| Formula | Case | Method | Remark | Result |
|---|---|---|---|---|
| amorphous phase of In-Ga-Zn-O with 1:3:6 cation stoichiometry | O atom (bonded to 1 Ga and 2 Zn; 3.41 Å from the defect) at an O vacancy (charge +2; the missing O was bonded to 4 Zn; nearest metals Zn at 2.1 Å, Zn at 2.6 Å, Zn at 2.8 Å, Zn at 2.9 Å and Ga at 3.5 Å) | LAK on r²SCAN geometries | such values missed their lab check; a learned potential made the glass | ¹⁷O C_Q 4.61 MHz |
| a-In-Zn-O (cation ratio In:Zn = 1:2) | O atom (bonded to 1 In and 3 Zn; 2.88 Å from the defect) at an O vacancy holding one H (charge -1; as H on metal; the missing O was bonded to 4 Zn; nearest metals Zn at 1.7 Å, Zn at 1.8 Å, Zn at 2.3 Å, Zn at 3.2 Å and Zn at 3.4 Å) | HSE06 on r²SCAN geometries | such values missed their lab check; a learned potential made the glass; it may ionize in a larger cell; metals trap two of the electrons, and in HSE06 such forms are almost never as stable as charge +1; includes a lasting rearrangement of the glass | ¹⁷O C_Q -2.81 MHz |
| a-Ga-Zn-O (cation ratio Ga:Zn = 5:1) | O atom (bonded to 3 Ga; 3.78 Å from the defect) at an O vacancy (charge 0; the missing O was bonded to 3 Ga; nearest metals Ga at 1.6 Å, Ga at 1.7 Å, Ga at 2.3 Å, Ga at 3.2 Å and Ga at 3.3 Å) | r2SCAN meta-GGA | such values missed their lab check; a learned potential made the glass; includes a lasting rearrangement of the glass | ¹⁷O C_Q 6.03 MHz; η_Q 0.29 |
| a-In2O3 | O atom (bonded to 4 In at 2.16 to 2.36 Å), defect-free quenched configuration #6 | r²SCAN with semicore states | such values missed their lab check; a learned potential made the glass | ¹⁷O C_Q -2.76 MHz |
| amorphous phase of In-Ga-Zn-O with 4:1:1 cation stoichiometry | O atom (bonded to 2 In, 1 Ga and 1 Zn at 1.87 to 2.15 Å), defect-free quenched configuration #5 | r²SCAN with semicore states | such values missed their lab check; a learned potential made the glass | ¹⁷O C_Q 3.26 MHz |
| amorphous Ga-Zn oxide (Ga:Zn = 1:2) | O atom (neighbours Ga at 1.87 Å (which has 4 O), Zn at 1.97 Å (4 O), Zn at 2.03 Å (4 O), Zn at 2.43 Å (5 O); 2.29 Å from the defect) at an O vacancy (charge +2; the missing O was bonded to 1 Ga and 2 Zn; nearest metals Zn at 2.0 Å, Ga at 2.0 Å, Zn at 2.2 Å, Ga at 3.2 Å and Zn at 3.2 Å) | r2SCAN meta-GGA | such values missed their lab check; a learned potential made the glass; includes a lasting rearrangement of the glass | ¹⁷O C_Q 4.26 MHz; η_Q 0.76 |
| amorphous In-Ga-Zn oxide (In:Ga:Zn = 1:4:1) | O atom (bonded to 1 In and 2 Ga; 3.68 Å from the defect) at an O vacancy (charge +2; the missing O was bonded to 2 In and 1 Ga; nearest metals In at 2.3 Å, Ga at 2.7 Å, In at 2.8 Å, Ga at 3.1 Å and Ga at 3.3 Å) | r2SCAN meta-GGA | such values missed their lab check; a learned potential made the glass | ¹⁷O C_Q 4.87 MHz; η_Q 0.72 |
| a-In-Ga-O (cation ratio In:Ga = 2:1) | O atom (bonded to 3 In and 1 Ga; 3.09 Å from the defect) at an O vacancy (charge +2; the missing O was bonded to 2 In and 1 Ga; nearest metals Ga at 2.6 Å, In at 2.6 Å, In at 2.8 Å, In at 3.2 Å and In at 3.4 Å) | LAK on r²SCAN geometries | such values missed their lab check; a learned potential made the glass; includes a lasting rearrangement of the glass | ¹⁷O C_Q 3.03 MHz |
| a-In-Zn-O (cation ratio In:Zn = 2:1) | O atom (bonded to 4 In at 2.11 to 2.32 Å), defect-free quenched configuration #6 | LAK on r²SCAN geometries | such values missed their lab check; a learned potential made the glass | ¹⁷O C_Q 2.54 MHz |
| amorphous In-Ga oxide (In:Ga = 1:5) | O atom (bonded to 3 Ga; 2.88 Å from the defect) (the lower in coupling of 2 such) at an O vacancy holding two H (charge 0; as two H on metals; the missing O was bonded to 3 Ga; nearest metals Ga at 1.9 Å, Ga at 1.9 Å, Ga at 2.1 Å, Ga at 3.1 Å and Ga at 3.6 Å) | r2SCAN meta-GGA | such values missed their lab check; a learned potential made the glass | ¹⁷O C_Q 5.12 MHz; η_Q 0.59 |
| a-Ga-Zn-O (cation ratio Ga:Zn = 2:1) | O atom (bonded to 2 Ga and 2 Zn; 2.95 Å from the defect) at an O vacancy holding one H (charge -1; as H on metal; the missing O was bonded to 3 Ga; nearest metals Ga at 1.2 Å, Ga at 1.8 Å, Ga at 2.8 Å, Ga at 2.9 Å and Zn at 3.5 Å) | LAK on r²SCAN geometries | such values missed their lab check; a learned potential made the glass; metals trap two of the electrons | ¹⁷O C_Q 1.57 MHz |
| amorphous phase of In-Ga-Zn-O with 10:1:1 cation stoichiometry | O atom (bonded to 3 In; 3.15 Å from the defect) at an O vacancy (charge +2; the missing O was bonded to 3 In and 1 Ga; nearest metals Ga at 2.0 Å, In at 2.3 Å, In at 2.4 Å, In at 2.9 Å and In at 3.5 Å) | LAK on r²SCAN geometries | such values missed their lab check; a learned potential made the glass; includes a lasting rearrangement of the glass | ¹⁷O C_Q 5.00 MHz |
| amorphous In-Zn oxide (In:Zn = 1:3) | O atom (bonded to 1 In and 3 Zn; 3.85 Å from the defect) at interstitial H (charge -1; as H on metal; nearest metals Zn at 1.6 Å, Zn at 1.7 Å, Zn at 2.8 Å, Zn at 3.1 Å and Zn at 3.2 Å) | r2SCAN meta-GGA | such values missed their lab check; a learned potential made the glass; usually not the lowest form at this charge; includes a lasting rearrangement of the glass | ¹⁷O C_Q 2.01 MHz; η_Q 0.88 |
| amorphous In-Ga-Zn oxide (In:Ga:Zn = 2:1:3) | O atom (bonded to 1 In, 1 Ga and 1 Zn at 1.89 to 2.10 Å), defect-free, quenched sample 5 | LAK on r²SCAN geometries | such values missed their lab check; a learned potential made the glass | ¹⁷O C_Q 4.91 MHz |
| amorphous phase of In-Ga-Zn-O with 3:2:1 cation stoichiometry | O atom (bonded to 3 In and 1 Ga; to 2 In and 1 Ga without the defect; 3.45 Å from the defect) at interstitial H (charge -1; as a hydroxyl; nearest metals Zn at 2.2 Å, Zn at 2.4 Å, Zn at 2.5 Å, In at 3.0 Å and In at 3.1 Å) | r2SCAN meta-GGA | such values missed their lab check; a learned potential made the glass; the structure isn't a minimum in HSE06; it may ionize in a larger cell; metals trap two of the electrons, and in HSE06 such forms are almost never as stable as charge +1 | ¹⁷O C_Q -2.44 MHz; η_Q 0.82 |
| a-In-Ga-O (cation ratio In:Ga = 3:1) | O atom (bonded to 3 In and 1 Ga; 3.54 Å from the defect) at interstitial H (charge -1; as a hydroxyl; nearest metals In at 2.5 Å, In at 2.5 Å, In at 2.8 Å, In at 3.0 Å and In at 3.3 Å) | LAK on r²SCAN geometries | such values missed their lab check; a learned potential made the glass; it may ionize in a larger cell; metals trap two of the electrons, and in HSE06 such forms are almost never as stable as charge +1; includes a lasting rearrangement of the glass | ¹⁷O C_Q 2.06 MHz |
| amorphous phase of In-Ga-Zn-O with 1:1:2 cation stoichiometry | O atom (bonded to 2 Ga and 1 Zn at 1.81 to 1.92 Å), defect-free quenched configuration #8 | LAK on r²SCAN geometries | such values missed their lab check; a learned potential made the glass | ¹⁷O C_Q 3.29 MHz |
| amorphous phase of In-Ga-Zn-O with 3:1:1 cation stoichiometry | O atom (bonded to 2 In, 1 Ga and 1 Zn; 3.30 Å from the defect) at interstitial H (charge -1; as H on metal; nearest metals In at 1.8 Å, In at 2.2 Å, In at 2.8 Å, Ga at 3.6 Å and In at 3.6 Å) | HSE06 on r²SCAN geometries | such values missed their lab check; a learned potential made the glass; the structure isn't a minimum in HSE06; usually not the lowest form at this charge; includes a lasting rearrangement of the glass | ¹⁷O C_Q 2.06 MHz |
| a-Ga-Zn-O (cation ratio Ga:Zn = 1:5) | O atom (bonded to 4 Zn; to 5 Zn without the defect; 3.24 Å from the defect) at an O vacancy (charge 0; the missing O was bonded to 1 Ga and 2 Zn; nearest metals Zn at 1.6 Å, Zn at 1.6 Å, Ga at 2.4 Å, Zn at 2.7 Å and Zn at 2.8 Å) | LAK on r²SCAN geometries | such values missed their lab check; a learned potential made the glass | ¹⁷O C_Q 3.92 MHz |
| a-In-Ga-O (cation ratio In:Ga = 1:2) | O atom (bonded to 1 In and 2 Ga; 3.09 Å from the defect) at an O vacancy (charge +2; the missing O was bonded to 1 In and 2 Ga; nearest metals Ga at 2.1 Å, In at 2.1 Å, Ga at 2.2 Å, Ga at 2.6 Å and Ga at 3.4 Å) | HSE06 on r²SCAN geometries | such values missed their lab check; a learned potential made the glass | ¹⁷O C_Q 5.14 MHz |
| a-In-Ga-O (cation ratio In:Ga = 1:1) | O atom (bonded to 1 In and 2 Ga; 3.12 Å from the defect) at an O vacancy with one H 2.4 Å away (charge -1; as H on metal; the missing O was bonded to 1 In and 2 Ga; the metals nearest to the vacant site are Ga at 1.3 Å, In at 1.9 Å, Ga at 2.2 Å, Ga at 3.6 Å and In at 3.6 Å) | HSE06 on r²SCAN geometries | such values missed their lab check; a learned potential made the glass; metals trap two of the electrons, and in HSE06 such forms are almost never as stable as charge +1 | ¹⁷O C_Q 5.55 MHz |
| a-In-Zn-O (cation ratio In:Zn = 1:5) | O atom (bonded to 1 In and 3 Zn; 3.84 Å from the defect) at interstitial H (charge -1; as a hydroxyl; nearest metals Zn at 2.4 Å, Zn at 2.5 Å, Zn at 2.7 Å, Zn at 2.8 Å and Zn at 2.8 Å) | HSE06 on r²SCAN geometries | such values missed their lab check; a learned potential made the glass; it may ionize in a larger cell; metals trap two of the electrons, and in HSE06 such forms are almost never as stable as charge +1 | ¹⁷O C_Q 3.34 MHz |
| a-Ga-Zn-O (cation ratio Ga:Zn = 1:1) | O atom (bonded to 1 Ga and 2 Zn at 1.82 to 1.96 Å), defect-free quenched configuration #3 | LAK on r²SCAN geometries | such values missed their lab check; a learned potential made the glass | ¹⁷O C_Q 4.55 MHz |
| amorphous phase of In-Ga-Zn-O with 1:3:2 cation stoichiometry | O atom (neighbours Ga at 1.80 Å (which has 5 O), Zn at 2.00 Å (5 O), In at 2.12 Å (5 O); 3.04 Å from the defect) at an O vacancy (charge +2; the missing O was bonded to 2 Ga and 1 Zn; nearest metals Ga at 1.9 Å, Zn at 2.1 Å, Ga at 2.6 Å, Ga at 3.2 Å and Zn at 3.3 Å) | HSE06 on r²SCAN geometries | such values missed their lab check; a learned potential made the glass | ¹⁷O C_Q 6.29 MHz; η_Q 0.66 |
| amorphous Ga2O3 | O atom (bonded to 3 Ga at 1.82 to 2.18 Å), defect-free, quenched sample 7 | r²SCAN with semicore states | such values missed their lab check; a learned potential made the glass; the sign means little, as η is near 1 | ¹⁷O C_Q 5.16 MHz |
| amorphous phase of In-Ga-Zn-O with 3:1:2 cation stoichiometry | O atom (bonded to 1 In, 1 Ga and 1 Zn; 2.86 Å from the defect) at an O vacancy holding two H (charge 0; as two H on metals; the missing O was bonded to 1 In and 2 Zn; nearest metals Zn at 2.0 Å, In at 2.0 Å, Zn at 2.3 Å, In at 3.2 Å and Ga at 3.5 Å) | LAK on r²SCAN geometries | such values missed their lab check; a learned potential made the glass | ¹⁷O C_Q 3.40 MHz |
| amorphous phase of In-Ga-Zn-O with 5:1:6 cation stoichiometry | O atom (bonded to 2 In and 2 Zn at 1.94 to 2.21 Å), defect-free quenched configuration #5 | LAK on r²SCAN geometries | such values missed their lab check; a learned potential made the glass | ¹⁷O C_Q 1.77 MHz |
| amorphous In-Zn oxide (In:Zn = 5:1) | O atom (bonded to 4 In; 3.87 Å from the defect) at interstitial H (charge -1; as H on metal; nearest metals Zn at 1.7 Å, In at 1.9 Å, In at 2.3 Å, In at 3.1 Å and In at 3.4 Å) | r2SCAN meta-GGA | such values missed their lab check; a learned potential made the glass; usually not the lowest form at this charge | ¹⁷O C_Q 2.11 MHz; η_Q 0.47 |